Computed values

## USiS (#129)
r2SCAN meta-GGA results
ΔH$_f$: -1.16 eV/atom

## PuUO$_4$ (#123)
r2SCAN meta-GGA results
ΔH$_f$: -3.65 eV/atom

## IrTaB (#62)
GGA-PBE results
average volume per atom: 12.7 Å³ per atom

## SrLi$_4$P$_2$ (#166)
r²SCAN+rVV10 results
ΔH$_f$: -0.96 eV/atom